| crystal | symmetry | case | method | remark | result |
|---|---|---|---|---|---|
| 4H-silicon carbide | - | C-site N neighboring a C-site vacancy (N_C–V_C), 4H polytype, charge 0, spin 1/2, on the hexagonal site of C and the quasi-cubic site of C, about Cs symmetry, nucleus: Si with 2 C at 2.01 Å and 3 Si at 2.37 to 2.63 Å, 2.63 Å from the atom with the most spin | r2SCAN on HSE06 geometries | - | spin density integrated over the atom's Voronoi cell 0.109 electrons |
| β-silicon nitride | P6_3/m | Si-site Cr (Cr_Si), charge +1, spin 1/2, about Cs symmetry, nucleus: Cr with 4 N at 1.77 to 1.79 Å, part of the defect and with the most spin | PBEsol on HSE06 geometries | - | spin density integrated over the atom's Voronoi cell 0.970 electrons |
| baddeleyite (zirconia) | - | O-site N (N_O), charge 0, spin 1/2, on the O site with 3 Zr at a mean 2.09 Å, about C1 symmetry, nucleus: O with 3 Zr at 2.04 to 2.17 Å, 2.79 Å from the atom with the most spin | r2SCAN on HSE06 geometries | this charge is never the stable one | spin density integrated over the atom's Voronoi cell 0.038 electrons |
| diamond cubic Si | Fd-3m | C on Si's site next to a vacancy of Si, charge -1, spin 1/2, about Cs symmetry, nucleus: C with 3 Si at 1.86 Å, part of the defect, 4.35 Å from the atom with the most spin | r2SCAN on HSE06 geometries | - | spin density integrated over the atom's Voronoi cell 0.026 electrons |
| hafnium oxide (HfO2) | Pca2_1 | O-site N (N_O), charge +2, spin 1/2, on the O site with 3 Hf at a mean 2.10 Å, about C1 symmetry, nucleus: Hf with 7 O at 2.08 to 2.28 Å, 3.08 Å from the atom with the most spin | r2SCAN on HSE06 geometries | the electron may be partly the host's own | spin density integrated over the atom's Voronoi cell 0.009 electrons |
| C | Fd-3m | Cu on C's site, charge -2, spin 1/2, about Cs symmetry, nucleus: C with 4 C at 1.53 to 1.55 Å, 3.96 Å from the atom with the most spin, mean of 2 alike | r2SCAN on HSE06 geometries | - | spin density integrated over the atom's Voronoi cell 0.024 electrons |
| zinc-blende Si0.5Ge0.5 | - | interstitial H atom (H_i), an ordered alloy, charge 0, spin 1/2, about C3v symmetry, nucleus: Ge with 4 Si at 2.40 to 2.42 Å, 4.0 Å from the atom with the most spin, mean of 3 alike | r2SCAN on HSE06 geometries | this charge is never the stable one; probably depends on the cell's size; sensitive to the k-mesh | spin density integrated over the atom's Voronoi cell 0.021 electrons |
| sinoite (disilicon dinitride oxide) | - | N-site vacancy (V_N), charge 0, spin 1/2, about C1 symmetry, nucleus: Si with 1 O at 1.62 Å and 2 N at 1.72 to 1.74 Å, with the most spin | DD-PBE0 on HSE06 geometries | a lower, rearranged state exists; the state is in doubt | spin density integrated over the atom's Voronoi cell 0.404 electrons |
| hexagonal lanthanum oxide | P-3m1 | La-site vacancy (V_La), charge 0, spin 1/2, about C1 symmetry, nucleus: La with 8 O at 2.32 to 2.91 Å, 2.84 Å from the atom with the most spin | HSE | a lower, rearranged state exists; the state is in doubt | spin density integrated over the atom's Voronoi cell -0.001 electrons; d-orbital spin population in the atom's PAW sphere -0.001 electrons |
| zircon-type hafnium silicate | - | Hf-site vacancy (V_Hf), charge +1, spin 1/2, about C1 symmetry, nucleus: Si with 4 O at 1.60 to 1.70 Å, 1.7 Å from the atom with the most spin | DD-PBE0 on HSE06 geometries | the state is in doubt | spin density integrated over the atom's Voronoi cell -0.005 electrons |
| cubic yttrium oxide | Ia-3 | oxygen divacancy (V_O–V_O), charge -1, spin 1/2, about C2 symmetry, nucleus: Y with 4 O at 2.31 to 2.34 Å, with the most spin | r2SCAN on HSE06 geometries | - | spin density integrated over the atom's Voronoi cell 0.332 electrons |
| zinc-blende GaP | F-43m | vacancy of Ga, charge -1, spin 1, about C3v symmetry, nucleus: P with 4 Ga at 2.36 to 2.39 Å, 3.91 Å from the atom with the most spin, mean of 6 alike | DD-PBE0 on HSE06 geometries | - | spin density integrated over the atom's Voronoi cell 0.041 electrons |